MS0 predicts that bismuth replacing hafnium (BiHf) (site 2 of 3) in monoclinic Hf₃TiS₈ (space group P2) (substitution level 1/6) has a calculated largest gap near EF of 1.157 eV and a calculated energy separation between the highest filled and lowest empty states of 0.000 eV.

LDA gives a neutral vacancy on the indium sublattice (VIn) in tetragonal MgInAl (space group I4mm) (27-atom supercell, referenced to the pure elements) (remark: doubtful: it includes the strain energy of another functional's geometry) an energy of formation of 0.7 eV.

PBEsol gives tetragonal Y₃RuNi₂ (space group P4/mmm) a calculated energy band gap of 0.0 eV.

PBEsol predicts that a neutral chromium antisite on the platinum site (CrPt) (next to 4 Cr and 8 Pt) in tetragonal CrPt₆In (space group P4/mmm) (32-atom supercell) (remark: doubtful) has an electronic DOS in a window of about ±0.4 eV centered on the Fermi energy of 0.856 states/eV per atom, an electron spin polarization in an energy window around EF of 37.12 %, a net spin magnetisation per cell of 6.966 μ_B and a highest spin magnetic moment among all atomic sites of 2.384 μ_B.

r2SCAN predicts that In substituting for Si in MnFe2Si (space group Fm-3m) (1 in 8) (remark: doubtful: the run may have ended in a false, metastable or unconverged electronic or spin state) has an electronic DOS in a window of about ±0.4 eV centered on the Fermi energy of 0.929 states/eV per atom, an electron spin polarization in an energy window around EF of -29.44 %, a net spin magnetisation per cell of 49.59 μ_B and a highest spin magnetic moment among all atomic sites of 2.685 μ_B.

PBEsol gives tetragonal YHfIr₂ (space group P4/mmm) a formation energy of -0.9 eV atom⁻¹.

HSE06 gives La2AsSe (space group P4/mmm) (remark: doubtful: it includes the strain energy of another functional's geometry) a formation energy of -2.1 eV atom⁻¹.

BEEF-vdW gives Ti2CdAu (space group P21/m) an electronic DOS in a window of about ±0.4 eV centered on the Fermi energy of 0.819 states/eV per atom.

r2SCAN gives nickel replacing zinc (NiZn) in hexagonal LaPt₂Zn₃ (space group P6/mmm) (substitution level 1/18) an electronic DOS in a window of about ±0.4 eV centered on the Fermi energy of 0.441 states/eV per atom.

PBEsol gives antimony replacing silicon (SbSi) in trigonal Pd₃Ni₃GeSi₂ (space group P31m) (substitution level 1/6) an a-axis length of 6.178 Å, a lattice parameter c of 3.535 Å, an average nearest-neighbor distance at the 9-coordinate dopant site of 2.615 Å and a ΔV/V (per-atom volumes) of 2.893 %.

PBEsol predicts that neutral interstitial cadmium (Cdᵢ) in monoclinic Cd₄S₃Se (space group Pm) (32-atom supercell, referenced to the pure elements) has an energy of formation of 2.0 eV.

PET-MAD-S 1.6 (machine-learned potential) gives tetragonal Al₂MoO₆ (space group P4₂/mnm) a shear modulus (VRH average) of 139.0 GPa, a VRH Young's modulus of 346.1 GPa, an elastic modulus C11 of 320.4 GPa, an elastic modulus C12 of 180.7 GPa, an elastic modulus C13 of 140.4 GPa and an elastic modulus C33 of 487.0 GPa.